Relaxed structures from a DFT study of interstitial O near the interface of orthorhombic Hf0.5Zr0.5O2(100) on amorphous SiO2

They can include metastable forms and reference structures, such as a clean host or a free molecule. Learned potentials proposed many of the starting structures, and made any amorphous part.

A periodic cell (Hf25O175Si37Zr25, charge -1, net moment 1 μB), relaxed in r2SCAN:
262
Lattice="11.3069 0 0 0.0483 11.343 0 0 0 25.8547" pbc="T T T"
O 11.1 10.297 0.016
O 6.761 1.189 0.103
O 2.928 5.985 0.111
O 4.956 7.676 0.224
O 9.343 1.898 0.255
O 5.036 4.208 0.323
O 7.273 8.897 0.279
O 2.365 10.84 0.316
O 0.38 6.768 0.354
Zr 9.139 4.158 0.917
Zr 2.522 1.662 0.971
Hf 1.167 4.95 1.039
Hf 3.558 9.267 1.028
Zr 11.307 8.62 1.183
Zr 6.726 10.808 1.208
O 4.433 0.681 1.264
Hf 5.915 2.815 1.328
Zr 4.663 5.856 1.318
Hf 10.433 0.616 1.44
Hf 8.254 7.443 1.39
O 8.706 10.783 1.74
O 10.886 3.715 1.845
O 6.623 6.285 1.842
O 1.884 8.434 1.854
O 4.101 2.373 2.252
O 7.648 3.349 2.384
O 5.362 9.973 2.414
O 0.909 1.054 2.471
O 1.877 3.384 2.53
O 3.058 5.497 2.525
O 9.935 7.945 2.55
O 8.911 5.634 2.579
O 6.453 1.058 2.728
O 4.157 7.829 2.66
O 10.993 10.239 2.674
O 5.309 4.314 2.971
O 0.674 6.153 2.957
O 2.963 10.713 3.004
O 9.747 1.631 3.103
O 7.53 8.589 3.054
Zr 4.534 0.499 3.504
Zr 0.205 2.848 3.637
Zr 7.085 5.185 3.624
Zr 2.397 7.29 3.608
Zr 9.22 9.707 3.707
Hf 3.425 3.967 3.908
Hf 7.916 1.838 4.015
Hf 10.289 6.332 4.021
Hf 5.651 8.588 3.973
Hf 1.208 10.884 3.995
O 10.32 4.272 4.535
O 5.852 6.564 4.511
O 1.219 8.778 4.469
O 8.067 11.125 4.527
O 3.454 1.892 4.569
O 7.295 3.594 5.034
O 5.032 10.379 5.009
O 0.472 1.277 5.054
O 2.777 5.774 5.052
O 9.562 8.108 5.064
O 8.472 5.857 5.238
O 6.194 1.336 5.346
O 1.677 3.538 5.257
O 3.928 8.083 5.262
O 10.693 10.387 5.267
O 4.665 4.22 5.682
O 0.198 6.533 5.721
O 6.94 8.847 5.699
O 2.397 11.036 5.748
O 9.153 2.032 5.755
Zr 4.564 6.317 6.243
Zr 2.296 1.791 6.31
Zr 9.092 4.099 6.297
Zr 0.066 8.639 6.261
Zr 6.825 10.922 6.281
Hf 10.344 0.64 6.608
Hf 1.363 5.121 6.626
Hf 8.102 7.445 6.588
Hf 3.64 9.68 6.599
Hf 5.839 2.895 6.657
O 6.413 6.233 7.114
O 1.917 8.549 7.123
O 4.131 1.753 7.226
O 10.94 3.98 7.17
O 8.658 10.843 7.176
O 0.79 1.131 7.626
O 9.877 7.964 7.642
O 7.605 3.446 7.725
O 3.126 5.657 7.67
O 5.387 10.246 7.666
O 11.022 10.219 7.827
O 8.769 5.701 7.851
O 4.267 7.986 7.87
O 6.518 1.165 8
O 1.979 3.392 7.961
O 0.742 6.262 8.345
O 7.499 8.565 8.345
O 9.742 1.766 8.433
O 5.221 3.98 8.43
O 3.048 10.831 8.383
Zr 6.929 5.24 8.912
Zr 2.489 7.435 8.864
Zr 9.201 9.752 8.884
Zr 4.732 0.649 8.973
Zr 0.159 2.898 8.958
Hf 1.198 10.845 9.14
Hf 10.203 6.44 9.173
Hf 5.68 8.72 9.288
Hf 7.914 1.946 9.355
Hf 3.41 4.049 9.351
O 1.201 8.782 9.647
O 5.682 6.627 9.695
O 10.291 4.375 9.827
O 3.518 1.984 10.01
O 8.273 11.294 9.985
O 0.612 1.226 10.132
O 9.598 8.173 10.239
O 2.722 5.835 10.26
O 5.138 10.471 10.278
O 7.284 3.722 10.427
O 8.398 6.001 10.409
O 10.699 10.399 10.365
O 1.582 3.562 10.648
O 3.877 8.22 10.56
O 6.174 1.471 10.656
O 11.307 6.569 11.02
O 7.011 8.968 10.955
O 4.645 4.308 11.07
O 2.247 10.851 11.135
O 9.152 2.229 11.158
Zr 0.136 8.69 11.443
Zr 2.166 1.568 11.528
Zr 9.032 4.304 11.499
Zr 4.45 6.42 11.456
Hf 9.988 0.436 11.669
Zr 6.739 10.977 11.696
Hf 8.235 7.583 11.836
Hf 1.225 5.289 11.856
Hf 5.896 3.062 12.122
O 6.385 6.399 12.167
O 1.825 8.251 12.305
Hf 3.355 9.526 12.302
O 10.858 4.02 12.524
O 0.253 1.504 12.634
O 8.467 11.133 12.611
O 2.996 5.831 12.849
O 9.889 8.211 12.888
O 10.982 10.359 12.949
O 3.462 1.009 12.987
O 8.778 5.835 13.007
O 5.161 10.403 13.11
O 6.078 1.287 13.169
O 7.442 3.832 13.247
O 4.614 7.765 13.199
O 1.89 3.295 13.284
Si 0.273 2.901 13.419
O 7.292 8.317 13.542
O 4.531 3.442 13.605
Si 6.108 7.268 13.579
Si 4.783 0.518 13.803
O 0.784 5.875 13.789
Si 10.337 9.31 14.017
Si 7.809 5.178 14.153
O 2.705 9.885 14.18
Si 2.263 6.145 14.335
Si 3.155 3.528 14.401
O 6.491 6.054 14.633
O 0.299 8.749 14.833
O 11.046 2.727 14.886
O 9.204 9.627 15.13
O 2.875 4.906 15.192
O 2.524 7.463 15.21
Si 1.874 8.953 15.183
O 4.737 0.669 15.435
O 2.849 2.369 15.501
O 8.694 4.986 15.492
O 0.363 0.306 15.965
Si 11.079 1.786 16.195
Si 4.084 1.831 16.391
O 9.519 7.363 16.45
O 9.525 1.596 16.596
O 5.059 3.137 16.56
Si 9.216 8.956 16.617
Si 9.414 5.773 16.722
O 1.786 9.572 16.705
O 10.813 5.021 17.052
Si 0.543 10.512 17.143
O 0.565 2.642 17.317
O 7.501 3.053 17.358
O 7.786 9.155 17.409
O 10.448 9.697 17.395
Si 6.037 3.559 17.775
O 3.654 1.406 17.906
Si 8.723 2.162 17.873
Si 11.103 3.821 18.12
O 8.635 5.559 18.106
O 6.09 5.14 18.152
O 0.78 0.027 18.491
O 8.141 0.902 18.683
O 9.758 3.096 18.714
Si 7.096 8.909 18.884
Si 7.335 5.796 18.998
O 5.559 2.728 19.077
O 5.492 9.086 19.194
O 0.693 4.348 19.327
O 7.308 7.369 19.268
Si 4.238 1.845 19.377
O 1.325 6.917 19.688
O 7.852 9.913 19.898
Si 8.477 0.029 19.995
Si 0.348 10.976 19.985
O 0.639 9.406 20.059
O 4.68 0.523 20.169
O 10.097 11.229 20.177
O 3.296 2.664 20.43
O 7.475 5.05 20.414
Si 1.183 5.451 20.371
O 3.14 8.717 20.447
Si 1.596 8.246 20.582
Si 4.745 8.8 20.631
O 2.638 5.099 20.948
O 1.039 0.497 21.113
O 7.929 0.839 21.25
O 5.085 4.368 21.225
O 5.284 7.451 21.348
Si 3.575 3.912 21.471
O 0.18 5.55 21.641
Si 6.599 4.603 21.695
O 5.116 9.941 21.727
Si 4.687 0.158 21.756
O 1.084 7.959 22.094
O 7.239 3.235 22.233
O 3.257 0.373 22.417
Si 7.24 1.644 22.43
Si 1.691 0.675 22.572
O 5.735 1.073 22.578
O 6.55 5.75 22.835
Si 0.476 6.629 22.827
Si 5.528 7.01 22.896
O 3.391 3.678 23.068
O 1.417 2.154 23.174
O 4.13 6.683 23.613
O 1.143 10.947 23.643
O 10.441 6.787 23.693
O 8.138 1.389 23.752
O 1.657 6.188 23.815
O 6.249 8.186 23.764
Si 2.522 2.859 24.184
Si 2.863 6.92 24.635
O 3.337 1.706 24.955
O 2.681 8.451 25.122
Si 7.99 1.971 25.233
Si 1.052 11.108 25.236
Si 10.249 6.446 25.289
Si 5.919 8.677 25.253
O 7.546 3.487 25.531
O 10.724 4.799 25.516
O 1.936 3.554 25.567
O 5.216 10.106 25.556
O 0.607 1.24 25.802
O 8.683 5.944 25.818
O 9.734 8.011 25.842

A periodic cell (Hf25O175Si37Zr25), relaxed in r2SCAN:
262
Lattice="11.3069 0 0 0.0483 11.343 0 0 0 25.8547" pbc="T T T"
O 11.1 10.356 0.023
O 2.875 6.082 0.139
O 5.061 10.496 0.116
O 6.762 1.117 0.236
O 4.931 7.836 0.173
O 7.216 8.972 0.236
O 9.312 1.956 0.286
O 0.315 6.827 0.313
O 4.892 4.21 0.417
O 2.351 10.944 0.375
Zr 9.1 4.172 0.934
Hf 1.081 5.008 0.921
Zr 2.415 1.873 0.959
Hf 3.487 9.318 1.049
Zr 11.264 8.678 1.159
Zr 4.637 5.948 1.272
Hf 10.461 0.685 1.447
Hf 5.9 2.837 1.366
Hf 8.212 7.478 1.38
Zr 6.854 10.749 1.391
O 4.237 1.673 1.806
O 10.91 3.746 1.818
O 6.578 6.294 1.839
O 8.832 10.805 1.775
O 1.812 8.47 1.888
O 7.687 3.38 2.421
O 2.021 3.47 2.425
O 0.931 1.153 2.466
O 9.902 7.988 2.536
O 5.319 10.149 2.496
O 3.222 5.637 2.648
O 8.875 5.682 2.569
O 4.142 7.969 2.632
O 11.056 10.286 2.684
O 6.465 1.098 2.784
O 0.699 6.151 2.935
O 7.478 8.77 2.935
O 5.298 4.075 3.023
O 2.994 10.783 3.018
O 9.783 1.689 3.121
Zr 4.582 0.561 3.644
Zr 0.261 2.917 3.62
Zr 7.054 5.171 3.645
Zr 2.405 7.369 3.618
Zr 9.286 9.757 3.728
Hf 7.948 1.877 4.034
Hf 3.43 4.131 4.011
Hf 10.299 6.348 4.003
Hf 5.636 8.649 3.974
Hf 1.254 10.939 3.989
O 3.476 2.046 4.465
O 10.313 4.292 4.507
O 5.815 6.582 4.457
O 1.245 8.844 4.503
O 8.089 11.156 4.526
O 0.5 1.34 5.037
O 9.572 8.138 5.045
O 7.291 3.617 5.064
O 2.752 5.861 5.118
O 5.051 10.393 5.067
O 1.669 3.613 5.231
O 8.464 5.883 5.216
O 3.939 8.133 5.256
O 10.713 10.434 5.275
O 6.178 1.348 5.354
O 4.675 4.299 5.721
O 0.183 6.565 5.71
O 6.964 8.859 5.661
O 2.473 11.133 5.722
O 9.158 2.066 5.772
Zr 2.301 1.858 6.296
Zr 9.101 4.137 6.306
Zr 4.569 6.394 6.285
Zr 0.077 8.674 6.274
Zr 6.85 10.942 6.301
Hf 10.363 0.683 6.618
Hf 8.119 7.473 6.589
Hf 3.649 9.728 6.625
Hf 5.85 2.93 6.674
Hf 1.361 5.182 6.661
O 6.428 6.272 7.104
O 1.927 8.596 7.131
O 4.133 1.781 7.196
O 10.948 4.016 7.164
O 8.68 10.877 7.176
O 0.823 1.173 7.607
O 9.889 7.997 7.641
O 7.62 3.478 7.728
O 3.143 5.702 7.699
O 5.407 10.276 7.676
O 8.778 5.735 7.844
O 11.035 10.26 7.829
O 1.991 3.438 7.947
O 4.279 8.024 7.866
O 6.528 1.202 7.993
O 0.748 6.307 8.347
O 7.509 8.603 8.326
O 9.763 1.792 8.434
O 5.231 3.996 8.435
O 3.062 10.857 8.385
Zr 6.938 5.266 8.923
Zr 2.507 7.473 8.891
Zr 9.216 9.78 8.892
Zr 4.746 0.684 8.979
Zr 0.175 2.928 8.963
Hf 10.207 6.467 9.185
Hf 1.213 10.867 9.15
Hf 5.698 8.748 9.3
Hf 7.93 1.972 9.362
Hf 3.418 4.082 9.367
O 1.2 8.806 9.647
O 5.685 6.65 9.689
O 10.299 4.398 9.823
O 3.524 2.01 10.006
O 8.28 11.317 9.981
O 0.633 1.255 10.117
O 9.604 8.198 10.238
O 2.721 5.867 10.272
O 5.149 10.504 10.271
O 7.294 3.745 10.42
O 8.405 6.022 10.407
O 10.709 10.426 10.369
O 6.184 1.497 10.648
O 1.595 3.588 10.649
O 3.889 8.249 10.556
O 7.022 8.988 10.947
O 11.307 6.585 11.025
O 4.654 4.337 11.07
O 2.238 10.864 11.132
O 9.159 2.245 11.157
Zr 2.17 1.586 11.533
Zr 9.037 4.321 11.504
Zr 4.448 6.446 11.47
Zr 0.142 8.71 11.452
Hf 9.987 0.448 11.682
Zr 6.743 10.998 11.696
Hf 8.239 7.6 11.845
Hf 1.224 5.309 11.874
Hf 5.895 3.076 12.127
O 6.387 6.418 12.165
O 1.836 8.253 12.292
Hf 3.35 9.551 12.32
O 10.861 4.028 12.528
O 0.259 1.512 12.618
O 8.467 11.145 12.614
O 3.005 5.833 12.862
O 9.9 8.213 12.886
O 3.463 0.981 12.975
O 8.779 5.846 13.005
O 10.981 10.362 12.957
O 5.178 10.399 13.099
O 6.075 1.293 13.16
O 7.442 3.843 13.236
O 4.617 7.777 13.205
O 1.882 3.289 13.299
Si 0.263 2.899 13.428
O 7.296 8.331 13.538
O 4.518 3.428 13.596
Si 6.113 7.28 13.583
Si 4.789 0.509 13.797
O 0.795 5.877 13.805
Si 10.347 9.304 14.026
Si 7.813 5.183 14.155
O 2.707 9.879 14.191
Si 3.153 3.512 14.415
Si 2.276 6.137 14.354
O 6.5 6.064 14.632
O 0.313 8.735 14.828
O 10.991 2.687 14.873
O 9.205 9.601 15.132
O 2.882 4.891 15.205
O 2.541 7.457 15.222
Si 1.881 8.944 15.2
O 4.734 0.632 15.423
O 2.85 2.341 15.496
O 8.703 4.962 15.48
O 0.361 0.275 15.937
Si 11.064 1.748 16.189
Si 4.072 1.778 16.391
O 9.516 7.33 16.459
O 9.53 1.518 16.637
O 5.058 3.071 16.575
Si 9.213 8.925 16.619
Si 9.42 5.738 16.722
O 1.784 9.563 16.718
O 10.824 4.997 17.053
Si 0.53 10.501 17.137
O 0.567 2.622 17.282
O 7.506 2.955 17.386
O 7.779 9.121 17.398
O 10.445 9.67 17.39
Si 6.04 3.452 17.801
O 3.628 1.317 17.888
Si 8.743 2.095 17.921
Si 11.112 3.788 18.111
O 8.627 5.479 18.087
O 6.085 5.028 18.193
O 0.732 0.055 18.468
O 9.779 3.06 18.721
O 8.193 0.863 18.792
Si 7.103 8.84 18.872
Si 7.34 5.719 18.993
O 5.561 2.571 19.07
O 7.317 7.295 19.225
O 5.503 9 19.208
O 0.698 4.296 19.33
Si 4.216 1.721 19.368
O 1.336 6.855 19.683
O 0.777 9.382 19.941
O 7.87 9.82 19.897
Si 0.387 10.929 19.965
Si 8.569 11.259 20.055
O 4.616 0.389 20.166
O 10.136 11.073 20.232
O 3.273 2.563 20.406
O 7.504 5.016 20.43
Si 1.194 5.395 20.371
O 3.191 8.584 20.505
Si 1.627 8.191 20.556
Si 4.793 8.69 20.655
O 2.655 5.032 20.925
O 1.075 0.443 21.101
O 5.103 4.236 21.099
O 8 0.634 21.377
Si 3.591 3.828 21.407
O 5.348 7.334 21.36
Si 6.594 4.46 21.638
O 0.206 5.511 21.657
O 5.164 9.838 21.746
Si 4.689 0.046 21.759
O 1.019 7.966 22.048
O 7.283 3.101 22.126
Si 7.245 1.533 22.442
O 3.272 0.26 22.452
O 5.721 1.017 22.531
Si 1.718 0.631 22.559
Si 0.446 6.64 22.804
O 6.436 5.501 22.864
Si 5.549 6.851 22.898
O 3.454 3.657 23.024
O 1.474 2.133 23.12
O 4.121 6.751 23.649
O 10.4 6.798 23.664
O 1.138 10.96 23.666
O 8.061 1.367 23.831
O 1.631 6.255 23.821
O 6.462 7.876 23.769
Si 2.556 2.863 24.127
Si 2.827 7.003 24.634
O 5.338 10.088 24.583
O 3.336 1.753 24.988
O 2.608 8.524 25.145
Si 5.98 8.646 25.08
Si 7.922 1.939 25.308
Si 10.177 6.49 25.257
Si 1.065 11.166 25.251
O 1.896 3.63 25.457
O 10.677 4.838 25.501
O 7.428 3.452 25.624
O 0.57 1.304 25.776
O 8.632 5.954 25.811
O 9.658 8.047 25.826

A periodic cell (Hf25O175Si37Zr25, charge +1, net moment 1 μB), relaxed in r2SCAN:
262
Lattice="11.3069 0 0 0.0483 11.343 0 0 0 25.8547" pbc="T T T"
O 9.718 7.976 0.009
O 11.229 10.269 0.063
O 6.877 0.996 0.201
O 9.396 1.893 0.241
O 2.896 6.002 0.155
O 4.949 7.679 0.231
O 7.288 8.822 0.229
O 0.393 6.798 0.316
O 2.528 10.967 0.31
O 4.957 4.214 0.393
Zr 9.149 4.104 0.949
Hf 1.14 5.036 1.04
Zr 2.331 1.812 1.132
Hf 3.576 9.297 1.053
Zr 11.301 8.598 1.22
Hf 5.915 2.755 1.272
Zr 4.648 5.886 1.336
Zr 6.859 10.636 1.308
Hf 10.453 0.602 1.444
Hf 8.245 7.386 1.388
O 4.231 1.605 1.704
O 8.834 10.734 1.742
O 10.96 3.678 1.841
O 6.607 6.23 1.865
O 1.882 8.469 1.882
O 7.676 3.309 2.398
O 5.285 10.07 2.401
O 0.915 1.081 2.476
O 2.03 3.364 2.5
O 3.121 5.555 2.619
O 8.904 5.593 2.578
O 9.899 7.925 2.572
O 6.453 1.022 2.736
O 4.165 7.877 2.656
O 11.047 10.231 2.707
O 0.676 6.136 2.91
O 7.475 8.732 2.921
O 5.272 4.049 2.968
O 2.989 10.778 2.993
O 9.775 1.623 3.098
Zr 4.604 0.508 3.625
Zr 7.058 5.103 3.638
Zr 2.429 7.33 3.642
Zr 0.222 2.86 3.675
Zr 9.277 9.703 3.741
Hf 7.927 1.817 4.016
Hf 3.447 4.078 4.031
Hf 10.284 6.314 4.034
Hf 5.657 8.588 3.964
Hf 1.262 10.866 4.015
O 3.508 1.994 4.446
O 10.326 4.253 4.52
O 5.82 6.526 4.454
O 1.25 8.792 4.499
O 8.088 11.108 4.513
O 0.508 1.273 5.037
O 5.064 10.342 5.023
O 7.292 3.557 5.053
O 2.765 5.814 5.113
O 9.567 8.093 5.064
O 1.68 3.555 5.245
O 8.468 5.831 5.217
O 6.184 1.297 5.335
O 3.943 8.088 5.255
O 10.719 10.377 5.289
O 9.176 2.02 5.743
O 4.692 4.253 5.715
O 0.199 6.524 5.703
O 6.966 8.809 5.654
O 2.489 11.083 5.715
Zr 2.312 1.805 6.306
Zr 9.099 4.085 6.32
Zr 4.58 6.351 6.295
Zr 0.075 8.629 6.3
Zr 6.856 10.894 6.299
Hf 10.361 0.638 6.631
Hf 8.119 7.428 6.605
Hf 3.659 9.681 6.628
Hf 5.859 2.879 6.677
Hf 1.367 5.136 6.672
O 6.434 6.229 7.104
O 1.934 8.563 7.128
O 4.142 1.738 7.185
O 10.95 3.98 7.163
O 8.683 10.833 7.168
O 0.832 1.131 7.607
O 9.895 7.953 7.647
O 7.626 3.434 7.726
O 3.15 5.661 7.696
O 5.412 10.237 7.664
O 8.781 5.693 7.849
O 11.036 10.222 7.844
O 1.995 3.398 7.946
O 4.286 7.983 7.863
O 6.533 1.163 7.985
O 0.754 6.274 8.341
O 7.513 8.566 8.319
O 9.765 1.758 8.421
O 5.239 3.955 8.426
O 3.068 10.818 8.378
Zr 6.944 5.226 8.933
Zr 2.513 7.44 8.896
Zr 9.216 9.746 8.908
Zr 4.754 0.646 8.984
Zr 0.181 2.893 8.971
Hf 10.213 6.43 9.196
Hf 1.223 10.834 9.162
Hf 5.706 8.713 9.305
Hf 7.935 1.935 9.371
Hf 3.426 4.046 9.368
O 5.698 6.617 9.684
O 1.21 8.776 9.652
O 10.308 4.366 9.824
O 3.528 1.976 9.991
O 8.279 11.284 9.967
O 0.627 1.222 10.125
O 9.611 8.166 10.242
O 2.729 5.835 10.268
O 5.154 10.469 10.272
O 7.304 3.713 10.425
O 8.414 5.99 10.413
O 10.715 10.393 10.381
O 3.897 8.214 10.544
O 6.189 1.465 10.645
O 1.603 3.556 10.638
O 7.035 8.962 10.938
O 11.316 6.559 11.026
O 4.664 4.307 11.061
O 2.261 10.847 11.131
O 9.172 2.216 11.153
Zr 2.186 1.563 11.534
Zr 9.046 4.295 11.515
Zr 4.459 6.417 11.466
Zr 0.149 8.681 11.466
Hf 10.018 0.428 11.691
Zr 6.754 10.971 11.703
Hf 1.239 5.282 11.872
Hf 8.251 7.578 11.852
Hf 5.91 3.059 12.136
O 6.394 6.406 12.163
O 1.85 8.238 12.293
Hf 3.372 9.525 12.324
O 10.873 4.007 12.527
O 0.283 1.497 12.632
O 8.484 11.121 12.602
O 3.017 5.821 12.854
O 9.903 8.207 12.9
O 3.491 0.998 12.973
O 8.788 5.832 13.011
O 10.998 10.35 12.967
O 5.186 10.4 13.112
O 6.103 1.282 13.16
O 7.457 3.834 13.244
O 4.624 7.775 13.188
O 1.905 3.295 13.277
Si 0.292 2.891 13.43
O 7.3 8.325 13.533
O 4.543 3.435 13.597
Si 6.116 7.274 13.579
Si 4.809 0.516 13.804
O 0.804 5.872 13.792
Si 10.355 9.299 14.041
Si 7.817 5.18 14.164
O 2.715 9.882 14.179
Si 2.284 6.137 14.345
Si 3.168 3.522 14.402
O 6.495 6.058 14.627
O 0.326 8.728 14.833
O 11.058 2.701 14.888
O 2.89 4.896 15.197
O 2.559 7.458 15.205
Si 1.896 8.941 15.191
O 9.226 9.619 15.154
O 4.765 0.679 15.429
O 2.856 2.352 15.483
O 8.694 4.992 15.501
O 0.376 0.286 15.985
Si 11.075 1.76 16.201
Si 4.095 1.836 16.381
O 9.545 7.357 16.457
O 9.516 1.573 16.583
O 5.043 3.161 16.558
Si 9.244 8.947 16.647
Si 9.422 5.771 16.735
O 1.818 9.554 16.709
O 10.812 4.998 17.049
Si 0.58 10.493 17.159
O 0.553 2.612 17.329
O 7.491 3.065 17.317
O 7.821 9.141 17.449
O 10.485 9.682 17.417
Si 8.696 2.155 17.842
Si 6.038 3.577 17.765
O 3.66 1.396 17.886
Si 11.081 3.795 18.116
O 8.646 5.573 18.124
O 6.104 5.149 18.178
O 0.91 11.323 18.515
O 8.081 0.908 18.653
O 9.729 3.079 18.698
Si 7.111 8.909 18.916
Si 7.353 5.802 19.026
O 5.563 2.732 19.064
O 5.494 9.067 19.191
Si 4.242 1.847 19.347
O 0.66 4.32 19.334
O 7.328 7.373 19.33
O 1.2 6.93 19.665
O 7.835 9.949 19.927
Si 8.471 0.065 19.969
Si 0.342 10.977 19.986
O 0.556 9.405 20.147
O 10.101 11.302 20.095
O 4.668 0.529 20.155
Si 1.16 5.454 20.33
O 3.285 2.682 20.384
O 7.497 5.041 20.44
O 3.089 8.694 20.37
Si 1.547 8.235 20.569
Si 4.693 8.773 20.591
O 2.675 5.171 20.801
O 1.036 0.478 21.143
O 7.995 0.911 21.235
O 5.098 4.366 21.216
O 5.201 7.426 21.341
Si 3.569 3.971 21.352
Si 4.699 0.143 21.726
Si 6.606 4.609 21.712
O 0.24 5.483 21.671
O 5.029 9.912 21.703
O 1.122 7.909 22.105
O 7.213 3.244 22.299
O 3.302 0.448 22.448
Si 7.263 1.646 22.43
Si 1.719 0.626 22.576
O 5.786 1.002 22.552
O 6.52 5.769 22.843
Si 0.492 6.594 22.83
Si 5.483 7.016 22.885
O 3.277 3.794 22.961
O 1.427 2.082 23.257
O 4.109 6.676 23.654
O 10.44 6.749 23.686
O 6.181 8.225 23.734
O 1.236 10.893 23.673
O 8.136 1.364 23.77
O 1.645 6.169 23.866
Si 2.466 2.999 24.079
Si 2.846 6.942 24.66
O 3.572 1.892 24.875
O 4.856 2.288 24.864
O 2.671 8.475 25.152
Si 5.898 8.687 25.237
Si 8 1.867 25.273
Si 10.239 6.434 25.278
Si 1.169 11.079 25.265
O 1.968 3.521 25.543
O 7.475 3.362 25.618
O 10.757 4.801 25.56
O 5.242 10.119 25.63
O 0.664 1.223 25.78
O 8.685 5.878 25.815
